Simulation summary

* hafnium carbide (HfC) [P6_3/mmc], using the HfN cell parameters: rev-vdW-DF2 (remark: doubtful) average band velocity magnitude at EF 4.599 10⁵ m/s
* ordered Si0.5Sn0.5 [P-3m1]: LDA average band velocity magnitude at EF 4.757 10⁵ m/s
* indium monotelluride (InTe) [P6_3/mmc]: LDA (remark: doubtful) average band velocity magnitude at EF 7.157 10⁵ m/s
* TiCoAgAl [P4mm], -1.2% biaxial strain in the (001) plane: PBE (remark: doubtful) average band velocity magnitude at EF 2.358 10⁵ m/s
* body-centered cubic gold: r²SCAN average band velocity magnitude at EF 14.63 10⁵ m/s, elastic stiffness coefficient c11 143.5 GPa, elastic stiffness coefficient c12 153.4 GPa, elastic stiffness coefficient c44 54.59 GPa
* CoFe2 [Fmmm], (001) in-plane biaxial strain of -1%: PBE average band velocity magnitude at EF 4.088 10⁵ m/s, spin polarisation near the Fermi level -39.87 %, maximum atom-resolved spin moment 2.572 μ_B, E_strained − E_unstrained 2.659 meV per atom, average of the two in-plane principal stresses (tension taken as positive) -3.939 GPa
* Ag3In [P-3m1], (0001) in-plane biaxial strain of -1.2%: LDA (remark: doubtful) average band velocity magnitude at EF 11.92 10⁵ m/s
* zirconium nitride (ZrN) [P6_3/mmc], starting from the P-3m1 structure: SCAN (remark: doubtful) average band velocity magnitude at EF 4.752 10⁵ m/s
* Ag [Im-3m]: PW91 average band velocity magnitude at EF 13.82 10⁵ m/s
* AuBiO2 [P4mm]: PBE+D4 average band velocity magnitude at EF 2.479 10⁵ m/s
* Bi2GaTl [P4/mmm], +0.8% uniaxial deformation along [100]: LAK (remark: doubtful) average band velocity magnitude at EF 6.315 10⁵ m/s
* ordered ScTe0.5Se0.5 [R-3m], using the Bi2TeSe cell parameters: r²SCAN (remark: doubtful) average band velocity magnitude at EF 2.374 10⁵ m/s
* AgCuF2 [P4/mmm]: optB88-vdW average band velocity magnitude at EF 1.723 10⁵ m/s
* face-centered cubic ruthenium, at 4 gigapascals: r²SCAN (remark: doubtful) average band velocity magnitude at EF 7.152 10⁵ m/s
* Cu3Ni [I4/mmm], +1% uniaxial strain along [100]: WC average band velocity magnitude at EF 5.510 10⁵ m/s
* cubic zirconium dihydride: WC average band velocity magnitude at EF 2.611 10⁵ m/s
* γ-CuTi-type AgTi: r²SCAN (remark: doubtful) average band velocity magnitude at EF 2.794 10⁵ m/s
* L11 CuNi [R-3m], -2.4% uniaxial deformation along [1-100]: PBEsol average band velocity magnitude at EF 3.552 10⁵ m/s, E_strained − E_unstrained 4.704 meV per atom, uniaxial stress (+ tensile, − compressive) -5.502 GPa
* CsCl-type CoSi [Pm-3m]: r²SCAN (remark: doubtful) average band velocity magnitude at EF 3.727 10⁵ m/s
* AuCu3-type YSn3 [Pm-3m], -1.2% uniaxial strain along [111]: r²SCAN average band velocity magnitude at EF 7.581 10⁵ m/s, E_strained − E_unstrained 0.842 meV per atom, uniaxial stress (+ tensile, − compressive) -0.809 GPa
* triiron silicide (Fe3Si) [Pm-3m]: PBEsol average band velocity magnitude at EF 2.342 10⁵ m/s, maximum atom-resolved spin moment 2.095 μ_B; vs experiment: Fe3Si (Cu2MnAl type, Fm-3m): ordered moment = 2.15 μB (for Fe, Fe II site)
* BaZrO2 [R3m], -1% uniaxial strain along [0001]: rev-vdW-DF2 average band velocity magnitude at EF 1.968 10⁵ m/s, E_strained − E_unstrained 0.687 meV per atom, uniaxial stress (+ tensile, − compressive) -0.827 GPa
* Se [Pbam]: PBEsol (remark: doubtful) average band velocity magnitude at EF 11.33 10⁵ m/s
* AgAl3 [R-3m], using the NiAl3 cell parameters: r²SCAN average band velocity magnitude at EF 9.377 10⁵ m/s